DFT results

Ba3Au2Al4 in C2/m, monoclinic by r2SCAN → field gradient Vzz (Au) -16.3 ×10²¹ V/m², field gradient's asymmetry (Au) 0.75, quadrupole coupling size (Au) 216 MHz, highest NQR line (Au) 118 MHz